Simulation summary

| Crystal | Case | Functional | log10(kf/s⁻¹) at 200 °C | log10(kf/s⁻¹) at 300 °C | log10(kf/s⁻¹) at 400 °C |
|---|---|---|---|---|---|
| CH3* dissociation to CH2* and H* on the Mo(110) surface at a precoverage of 5.3 CH3 nm⁻² | lateral cell area: 1.12 nm² | harmonic transition-state theory on RPBE//rev-vdW-DF2 | 8.2 | 9.0 | 9.7 |